Computed values

With LAK on r²SCAN geometries, we obtain for an In atom (neighbours O at 2.05, 2.10, 2.14, 2.25 and 2.29 Å; H at 1.97 Å; nearest metal Ga at 2.96 Å; 1.97 Å from the defect) at an O vacancy holding two H (charge 0; as two H on metals; the missing O was bonded to 3 In and 1 Zn; nearest metals Zn at 1.9 Å, In at 2.2 Å, In at 2.2 Å, In at 2.3 Å and Ga at 3.1 Å) in amorphous InGaZnO4 (cooled at 3 K/ps) (remark: such values missed their lab check, which had only other elements; a learned potential made the glass) a C_Q (e²qQ/h) of ¹¹⁵In of -154 MHz and an EFG asymmetry parameter η of 0.31.